Computed values

SrCu₂Sb₂ (P4/nmm), biaxially strained by -1% in the (001) plane by rev-vdW-DF2 => volume 23.1 Å³ per atom
PbGe₂SeTe₂ (P3m1) by DFT (PBEsol) => mean electron mass 0.18 electron masses
Cd7SeSTe5 (Cm), on the lattice of Hg7SeSTe5 by DFT-LDA => hole mass (harmonic mean over directions) 0.111 m_e
InSbSeTe₂, atomically thin sheet by DFT (PBE) => mean in-plane Young's modulus of the sheet 51.19 N/m
Hg₆ZnSeTe₆ (R3m), ε_[0001] = -1%, uniaxial by optB88-vdW => energy relative to the unstrained cell 0.463 meV/atom, uniaxial stress, positive in tension -0.435 GPa
Mn₆RuPtN₂ (P4/mmm) by MACE-MPA-0 (machine-learned potential) => bulk modulus 146 GPa
TiNiGePb (Pmn2₁) by PET-OMat-S (machine-learned potential) => energy of formation -0.21 eV per atom
Pb₃Si₃N₈ (P6̄) by MACE-MPA-0+D3(BJ) (machine-learned potential) (remark: without LO-TO splitting) => top optical phonon 865 cm⁻¹